Computed values

Formula, Space group, Functional, Formation energy [eV per atom]
orthorhombic Au2CuNb3Zn6, Cmmm, r²SCAN, -0.2
tetragonal GeMn2Pt, P4/mmm, r²SCAN, -0.4
Tl2HfZrS4Cl2, Pm, HSE, -1.5
hexagonal Al3Cu3Rh2, P-62m, optB88-vdW, -0.5